Computed values

crystal  case  functional  remark  result
NH3* → NH2* + H* on Mo(110) precovered with 8.9 Cl/nm²  simulation cell of 1.12 nm² in the surface plane  harmonic transition-state theory on RPBE//rev-vdW-DF2  the barrier may be too high, as the path starts above the reactants' lowest state  decadic logarithm of the reactive sticking coefficient at 300 °C in the absence of blocking by the layer -19.0
reaction Cu(hfac)2* → Cu(CF3C(O)CC(CF3)O)(hfac)* + H* on Al-terminated θ-CuAl2(001) precovered with 21.9 Cu per nm²  1.83 nm² cell, hfac: hexafluoroacetylacetonate  harmonic transition-state theory on RPBE//rev-vdW-DF2  the surface itself rearranges; counts from the reactant's rearranged layer; the layer is metastable; may be too fast, as any rise to the separated fragments isn't counted  common logarithm of the reaction probability per molecule striking the surface from the gas at 300 °C -16.8
the reaction CH3CH(CH3)OH* → CH3CH(CH2)OH* + H* on Ir(111) precovered with 11.6 F per nm²  1.03 nm² cell  harmonic transition-state theory on r2SCAN+rVV10//rev-vdW-DF2  the same calculation in rev-vdW-DF2 missed its lab check on clean surfaces' barriers; any barrier to entering the layer is left out; may be too fast, as any rise to the separated fragments isn't counted  decadic logarithm of the reactive sticking coefficient at 300 °C in the absence of blocking by the layer 0.0
HCOOH* → HCOO* + H* on Rh(111) already carrying 4.0 × 10¹⁴ CH3C/cm²  simulation cell of 1.01 nm² in the surface plane  harmonic transition-state theory on rev-vdW-DF2  this method missed its lab check on clean surfaces' barriers; any barrier to entering the layer is left out  decadic logarithm of the reactive sticking coefficient at 300 °C in the absence of blocking by the layer 0.0
reaction RuCp2* → Ru(cyclo[CCHCHCHCH])(Cp)* + H* on Ru(0001) precovered with 7.5 NH per nm²  simulation cell of 1.59 nm² in the surface plane  harmonic transition-state theory on rev-vdW-DF2  this method missed its lab check on clean surfaces' barriers; any barrier to entering the layer is left out; may be too fast, as any rise to the separated fragments isn't counted  decadic logarithm of the reactive sticking coefficient at 300 °C in the absence of blocking by the layer -0.6
the reaction AlH2I* → AlH2* + I* on Al/Ir-terminated IrAl(110)  -  harmonic transition-state theory on optB88-vdW//rev-vdW-DF2  the same calculation in rev-vdW-DF2 missed its lab check on barriers; the barrier may be far too high, as the path may not begin at the reactant's lowest pose; the saddle is mainly another motion than the bond's breaking  common logarithm of the reaction probability per molecule striking the surface from the gas at 300 °C 0.0
H loss from adsorbed SiHCl3 to give SiCl3* and H* on the Co/Si termination of CoSi(100) after preadsorption of 7.7 O atoms nm⁻²  simulation cell of 1.17 nm² in the surface plane  harmonic transition-state theory on rev-vdW-DF2  this method missed its lab check on clean surfaces' barriers; the layer has a lower arrangement that the search missed; the surface itself rearranges; counts from the reactant's rearranged layer; the barrier may be too low, as DFT didn't follow the whole path  decadic logarithm of the reactive sticking coefficient at 300 °C in the absence of blocking by the layer 0.0
decomposition SiFI3* → SiI3* + F* over Si-terminated PtSi(011), indexed with b < a < c  -  harmonic transition-state theory on rev-vdW-DF2  this method missed its lab check on barriers; the path may rise further; only an estimate, as no saddle converged; further bonds break past the saddle  common logarithm of the reaction probability per molecule striking the surface from the gas at 300 °C -0.7
elementary step SiCl4* → SiCl3* + Cl* on the Si termination of tetragonal MoSi2(112) at 12.1 nm⁻² O precoverage  simulation cell of 1.24 nm² in the surface plane  harmonic transition-state theory on rev-vdW-DF2  this method missed its lab check on clean surfaces' barriers; the layer has a lower arrangement that the search missed; the surface itself rearranges; may include a further rebuilding of the surface  decadic logarithm of the reactive sticking coefficient at 300 °C in the absence of blocking by the layer -10.5
splitting of surface-bound ScCl3 into surface-bound ScCl2 and Cl on the Al/Sc-terminated (111) face of Al3Sc already carrying 16.4 adsorbed aluminum atoms per square nanometer  simulation cell of 1.16 nm² in the surface plane  harmonic transition-state theory on RPBE//rev-vdW-DF2  the barrier may be too high, as the path starts above the reactants' lowest state; the surface itself rearranges; the layer rearranges into a lower form than its reference; may be too fast, as any rise to the separated fragments isn't counted  common logarithm of the reaction probability per molecule striking the surface from the gas at 300 °C 0.0
elementary step Si3H8* → SiH3SiH2SiH2* + H* on the Si-terminated (210) surface of TiSi (cell with b < c < a)  -  harmonic transition-state theory on rev-vdW-DF2  this method missed its lab check on barriers; it probably has a faster way to split  common logarithm of the reaction probability per molecule striking the surface from the gas at 300 °C 0.0
reaction HCl* → Cl* + H* on Si-terminated CoSi2(111) precovered with 8.1 Cl per nm²  simulation cell of 1.12 nm² in the surface plane  harmonic transition-state theory on r2SCAN+rVV10//rev-vdW-DF2  the same calculation in rev-vdW-DF2 missed its lab check on clean surfaces' barriers; the barrier may be too high, as the path starts above the reactants' lowest state; the surface itself rearranges  decadic logarithm of the reactive sticking coefficient at 300 °C in the absence of blocking by the layer -17.0
reaction HBr* → Br* + H* on Si-terminated C54-TiSi2(111) precovered with 18.4 Si per nm²  simulation cell of 1.36 nm² in the surface plane  harmonic transition-state theory on RPBE//rev-vdW-DF2  the surface itself rearranges; the layer rearranges into a lower form than its reference; the layer is metastable; a lower path, on which other bonds change too, may exist  common logarithm of the reaction probability per molecule striking the surface from the gas at 300 °C -2.5
the reaction AlCpI2* → AlI2* + (Cp)* on Al/Co-terminated CoAl(110)  -  harmonic transition-state theory on r2SCAN+rVV10//rev-vdW-DF2  the same calculation in rev-vdW-DF2 missed its lab check on barriers; the energy of spin polarization is rev-vdW-DF2's; the barrier may be far too high, as the path may not begin at the reactant's lowest pose; only an estimate, as no saddle converged; the slab's lower magnetic state isn't used  common logarithm of the reaction probability per molecule striking the surface from the gas at 300 °C 0.0
reaction iPr-dad* → CH3CH(CH3)NCHCHNC(CH3)CH3* + H* on Ni/Si-terminated NiSi(111)  iPr-dad: 1,4-diisopropyl-1,4-diazabutadiene  harmonic transition-state theory on RPBE//rev-vdW-DF2  -  common logarithm of the reaction probability per molecule striking the surface from the gas at 300 °C -6.8